{"formula": "KTaNbMoSi6N12", "sg": "P-6", "xc": "r²SCAN", "formation enthalpy [eV/atom]": -1.19}
{"formula": "TaAgF8", "sg": "Cmcm", "xc": "r2SCAN+rVV10", "formation enthalpy [eV/atom]": -2.53}
{"formula": "Ti3La2Cs2O10", "sg": "I4/mmm", "xc": "r²SCAN", "formation enthalpy [eV/atom]": -3.28}
{"formula": "AlNiSc", "sg": "Pnma", "xc": "r²SCAN", "formation enthalpy [eV/atom]": -0.65}
{"formula": "Mg3Bi4Te9", "sg": "C2/m", "xc": "r2SCAN+rVV10", "formation enthalpy [eV/atom]": -0.51}
{"formula": "Ga3Pt2Ir2Ge4", "sg": "R-3m", "xc": "r²SCAN", "formation enthalpy [eV/atom]": -0.40}
{"formula": "LaBi2CuO4Br2", "sg": "Cccm", "xc": "HSE06", "formation enthalpy [eV/atom]": -1.67}
{"formula": "InPdNiAc2", "sg": "Pmc21", "xc": "r²SCAN", "formation enthalpy [eV/atom]": -0.59}
{"formula": "Ba4Y2Au2ThO8", "sg": "C2/m", "xc": "r²SCAN", "formation enthalpy [eV/atom]": -2.96}
{"formula": "Ta2Ni12LiCsO18", "sg": "C2/m", "xc": "r2SCAN+U", "formation enthalpy [eV/atom]": -1.70}
{"formula": "PtSbAs", "sg": "Pnma", "xc": "LDA", "formation enthalpy [eV/atom]": -0.38}
{"formula": "GeSi8", "sg": "P21", "xc": "r2SCAN+rVV10", "formation enthalpy [eV/atom]": 0.05}
{"formula": "Al3IrRe", "sg": "P4/mmm", "xc": "r²SCAN", "formation enthalpy [eV/atom]": -0.59}
{"formula": "InMnPO4", "sg": "Pna21", "xc": "r2SCAN+U", "formation enthalpy [eV/atom]": -2.12}
{"formula": "SnSi7", "sg": "I-42m", "xc": "r2SCAN+rVV10", "formation enthalpy [eV/atom]": 0.06}
{"formula": "W4VAs", "sg": "I4/mmm", "xc": "r²SCAN", "formation enthalpy [eV/atom]": -0.12}
{"formula": "4H-ZnS", "xc": "r²SCAN", "formation enthalpy [eV/atom]": -0.98, "experimental value": "ZnS (sphalerite, F-43m): formation enthalpy -202.9 kJ/mol (298 K)"}
{"formula": "AlGa3Ni3", "sg": "R3m", "xc": "r²SCAN", "formation enthalpy [eV/atom]": -0.45}
{"formula": "Zr6Hf2N", "sg": "P-3m1", "xc": "r²SCAN", "formation enthalpy [eV/atom]": -0.42}
{"formula": "Ru3La2Ge5", "sg": "Ibam", "xc": "r²SCAN", "formation enthalpy [eV/atom]": -0.68}
{"formula": "Mo3CrLi4Cs4O16", "sg": "P-43m", "xc": "r2SCAN+rVV10", "formation enthalpy [eV/atom]": -2.29}
{"formula": "SnBeN2", "sg": "Pna21", "xc": "r2SCAN+rVV10", "formation enthalpy [eV/atom]": -0.53}
{"formula": "Al5Co4Mn", "sg": "P4/mmm", "xc": "r²SCAN", "formation enthalpy [eV/atom]": -0.48}
{"formula": "TiPdCl6", "sg": "I212121", "xc": "r²SCAN", "formation enthalpy [eV/atom]": -1.38}
{"formula": "ZnNi2Mn", "sg": "Fm-3m", "xc": "r²SCAN", "formation enthalpy [eV/atom]": -0.28}
{"formula": "AlCoGe", "sg": "Pnma", "xc": "r²SCAN", "formation enthalpy [eV/atom]": -0.23}
{"formula": "Sb20S3F54", "sg": "P1", "xc": "r2SCAN+rVV10", "formation enthalpy [eV/atom]": -2.35}
{"formula": "Ge7As5", "sg": "C2/m", "xc": "r²SCAN", "formation enthalpy [eV/atom]": -0.04}
{"formula": "Ir13Co5Mn2", "sg": "P4/mmm", "xc": "r²SCAN", "formation enthalpy [eV/atom]": -0.07}
{"formula": "zincblende SnGe", "xc": "r2SCAN+rVV10", "formation enthalpy [eV/atom]": 0.03}
{"formula": "GdLa17O24Cl6", "sg": "P2/m", "xc": "r²SCAN", "formation enthalpy [eV/atom]": -3.55}
{"formula": "Tb3Au3Sb4", "sg": "I-43d", "xc": "r²SCAN", "formation enthalpy [eV/atom]": -0.95}